Calculated properties

In₂B₂P₃As (space group P4̄m2, #115) | HSE12s | lowest optical phonon at the zone centre (negative if imaginary): 39.00 cm⁻¹
Ag2CdGeS4 (space group I-4) | r²SCAN | lowest optical phonon at the zone centre (negative if imaginary): 25.40 cm⁻¹